DFT results

We ran HSE06 on r2SCAN geometries on a Zn atom (bonded to 4 O; to 5 O without the defect; 3.79 Å from the defect) at an O vacancy holding one H (charge -1; as H on metal; the missing O was bonded to 2 In and 1 Ga; nearest metals In at 1.4 Å, In at 2.1 Å, Ga at 2.7 Å, Ga at 3.2 Å and Zn at 3.2 Å) in InGaZnO4 (amorphous, low density, 5.53 g/cm³) (remark: such values missed their lab check; a learned potential made the glass; it may ionize in a larger cell; metals trap two of the electrons, and in HSE06 such forms are almost never as stable as charge +1) and found that its ⁶⁷Zn quadrupole coupling constant (C_Q) is -21.6 MHz.

We ran HSE06 on r2SCAN geometries on a Zn atom (bonded to 4 O at 1.87 to 2.30 Å) in amorphous phase of In-Ga-Zn-O with 2:1:1 cation stoichiometry (defect-free quenched configuration #6) (remark: such values missed their lab check; a learned potential made the glass; the sign means little, as η is near 1) and found that its ⁶⁷Zn quadrupole coupling constant (C_Q) is -39.3 MHz.

We ran HSE06 on r2SCAN geometries on a Zn atom (bonded to 4 O; 4.00 Å from the defect) at an O vacancy holding two H (charge 0; as two H on metals; the missing O was bonded to 2 In and 2 Zn; nearest metals Zn at 1.9 Å, Zn at 2.3 Å, In at 2.4 Å, In at 2.6 Å and Zn at 2.7 Å) in amorphous oxide of In and Zn in the atomic ratio 1:3 (remark: such values missed their lab check; a learned potential made the glass; includes a lasting rearrangement of the glass) and found that its ⁶⁷Zn quadrupole coupling constant (C_Q) is 14.0 MHz.

When a Zn atom (bonded to 4 O and 1 H; to 5 O without the defect; 1.68 Å from the defect) at an O vacancy holding one H (charge -1; as H on metal; the missing O was bonded to 2 In and 2 Zn; nearest metals In at 1.6 Å, In at 1.9 Å, In at 2.5 Å, Zn at 2.5 Å and Zn at 2.8 Å) in amorphous phase of In-Ga-Zn-O with 5:1:6 cation stoichiometry is calculated with r²SCAN (remark: such values missed their lab check; a learned potential made the glass; it may ionize in a larger cell; metals trap two of the electrons, and in HSE06 such forms are almost never as stable as charge +1; includes a lasting rearrangement of the glass), the ⁶⁷Zn quadrupole coupling constant (C_Q) is 12.1 MHz and the asymmetry parameter of the nuclear quadrupole interaction is 0.54.

When a Zn atom (bonded to 4 O; to 3 O without the defect; 3.24 Å from the defect) at an O vacancy holding one H (charge +1; as H on metal; the missing O was bonded to 4 Zn; nearest metals Zn at 1.7 Å, Zn at 2.1 Å, Zn at 2.8 Å, Zn at 3.2 Å and Zn at 3.6 Å) in amorphous Ga-Zn oxide (Ga:Zn = 1:5) is calculated with HSE06 on r2SCAN geometries (remark: such values missed their lab check; a learned potential made the glass; includes a lasting rearrangement of the glass), the ⁶⁷Zn quadrupole coupling constant (C_Q) is -34.7 MHz.

We ran HSE06 on r2SCAN geometries on a Zn atom (bonded to 5 O; 2.30 Å from the defect) at interstitial H (charge -1; as a hydroxyl; nearest metals Zn at 2.3 Å, Zn at 2.4 Å, Ga at 2.7 Å, Zn at 2.7 Å and Ga at 2.7 Å) in amorphous In-Ga-Zn oxide (In:Ga:Zn = 2:2:1) (remark: such values missed their lab check; a learned potential made the glass; the structure isn't a minimum in HSE06; metals trap two of the electrons, and in HSE06 such forms are almost never as stable as charge +1) and found that its ⁶⁷Zn quadrupole coupling constant (C_Q) is -34.6 MHz.

We ran LAK on r2SCAN geometries on a Zn atom (neighbours O at 1.93, 1.96, 2.03 and 2.06 Å; nearest metal Zn at 2.97 Å; 2.26 Å from the defect) at an O vacancy (charge +2; the missing O was bonded to 1 In, 1 Ga and 1 Zn; nearest metals Zn at 2.3 Å, Ga at 2.7 Å, In at 3.0 Å, In at 3.1 Å and Ga at 3.4 Å) in amorphous In-Ga-Zn oxide (In:Ga:Zn = 2:1:2) (remark: such values missed their lab check; a learned potential made the glass) and found that its ⁶⁷Zn quadrupole coupling constant (C_Q) is -20.9 MHz and its asymmetry parameter of the nuclear quadrupole interaction is 0.47.

We ran LAK on r2SCAN geometries on a Zn atom (bonded to 4 O at 1.92 to 2.13 Å) in amorphous phase of In-Ga-Zn-O with 1:3:6 cation stoichiometry (defect-free quenched configuration #4) (remark: such values missed their lab check; a learned potential made the glass) and found that its ⁶⁷Zn quadrupole coupling constant (C_Q) is 38.2 MHz.

When a Zn atom (bonded to 4 O; 3.24 Å from the defect) at an O vacancy holding one H (charge +1; as H on metal; the missing O was bonded to 1 Ga and 2 Zn; nearest metals Ga at 1.7 Å, Zn at 1.9 Å, Zn at 2.9 Å, Ga at 3.4 Å and Zn at 3.4 Å) in amorphous In-Ga-Zn oxide (In:Ga:Zn = 1:1:4) is calculated with LAK on r2SCAN geometries (remark: such values missed their lab check; a learned potential made the glass), the ⁶⁷Zn quadrupole coupling constant (C_Q) is 15.2 MHz.

We ran HSE06 on r2SCAN geometries on a Zn atom (bonded to 4 O; 3.71 Å from the defect) at interstitial H (charge +1; as a hydroxyl; nearest metals Zn at 2.2 Å, Zn at 2.4 Å, Zn at 2.5 Å, Ga at 2.5 Å and In at 2.7 Å) in amorphous phase of In-Ga-Zn-O with 1:1:2 cation stoichiometry (remark: such values missed their lab check; a learned potential made the glass) and found that its ⁶⁷Zn quadrupole coupling constant (C_Q) is 8.9 MHz.

We ran HSE06 on r2SCAN geometries on a Zn atom (bonded to 4 O; to 5 O without the defect; 2.28 Å from the defect) at an O vacancy (charge 0; the missing O was bonded to 3 In and 2 Zn; nearest metals In at 1.5 Å, Zn at 2.2 Å, Zn at 2.3 Å, In at 2.6 Å and In at 2.6 Å) in amorphous oxide of In and Zn in the atomic ratio 1:5 (remark: such values missed their lab check; a learned potential made the glass) and found that its ⁶⁷Zn quadrupole coupling constant (C_Q) is 13.3 MHz.

We ran HSE06 on r2SCAN geometries on a Zn atom (bonded to 4 O at 1.90 to 2.08 Å) in amorphous oxide of In and Zn in the atomic ratio 2:1 (defect-free quenched configuration #2) (remark: such values missed their lab check; a learned potential made the glass; the sign means little, as η is near 1) and found that its ⁶⁷Zn quadrupole coupling constant (C_Q) is 24.5 MHz.